We ran LDA on neutral N on the C site (NC) in rhombohedral Zr4CN3 [R-3m] (32-atom cell, from the pure elements) (remark: doubtful: it includes the strain energy of another functional's geometry) and found that its formation energy is -2.42 eV.
When a neutral Si vacancy in beta-Si3N4 [P63/m] (28-atom cell, N-rich) is calculated with PET-OMat-S (machine-learned potential), the formation energy is 8.52 eV.
When neutral Si on the Ge site (SiGe) (site 3 of 4) in monoclinic SiGe [Pm] (32-atom cell, Ge-rich) is calculated with PET-OMat-S (machine-learned potential), the formation energy is -0.06 eV.
We ran r²SCAN on neutral Rh on the Si site (RhSi) (5-fold site) in tetragonal LaRhSi3 [I4mm] (25-atom cell, from the pure elements) (remark: doubtful: a label or description may not fit the structure that was computed) and found that its formation energy is -0.48 eV.